DFT results

A substitutional platinum impurity at the aluminum site in AlN (aluminium nitride) (1E20 defects/cm3 of charge -3, Pt relaxes away from the ideal site, no phonon scattering by carriers, direction-averaged) was studied in HSE06 (partly with r2SCAN force constants) + T-matrix and Boltzmann transport (remark: the same calculation in r2SCAN missed its lab check on dopants that give free carriers; the defect's scattering is probably a little low), where its κ$_{L}$ reduction at 300 K equals 77 % and its additional thermal resistivity at 300 K equals 9.9 m K/kW.